Zn$_7$S$_6$Se [Cm, No. 8], neutral sulfur interstitial, 28-atom supercell by TASK -> computed largest E$_g$ near the Fermi energy 3.175 eV, computed energy of the lowest unoccupied state relative to the highest occupied state 3.175 eV
trigonal Pt3TeSSe4 [P3m1] by r2SCAN+rVV10 -> electronic density of states near the Fermi level (within about 0.4 eV) 0.230 states/eV per atom
LaZrNO$_2$ [Pnma, No. 62], neutral oxygen interstitial, 40-atom simulation cell, with respect to the elemental phases by r2SCAN meta-GGA -> ΔE$_f$ -1.13 eV
Magnéli phase Ti$_4$O$_7$ by r2SCAN+rVV10 -> electronic density of states near the Fermi level (within about 0.4 eV) 0.479 states/eV per atom, spin polarization ratio near the Fermi energy 50.69 %, maximum local spin moment 0.432 Bohr magnetons